DFT results

According to DFT (r2SCAN), NbHf$_2$Co$_2$N$_5$ in C2/m, No. 12 has an enthalpy of formation of -1.06 eV atom⁻¹.